First-principles data

compound & space group & case & functional & result \\
\hline
rhombohedral In3 Pd3 Rh1 Zn1(11$\bar{2}$0) surface & R$\bar{3}$m & - & RPBE & adsorption energy of H by RPBE -0.18 eV \\
Fe3AlB4 & Pmmm & (111) surface, slab: large & RPBE & adsorption energy of H by RPBE -0.50 eV; adsorption energy of N by RPBE -0.61 eV; adsorption energy of H less that of N by RPBE 0.11 eV \\
trigonal Rh6 Ru1 Te8(10$\bar{1}$0) surface & P$\bar{3}$m1 & - & RPBE & adsorption energy of H by RPBE -0.12 eV \\
CaGe & Cmcm & (010) surface, slab: large & RPBE & adsorption energy of H by RPBE 0.07 eV \\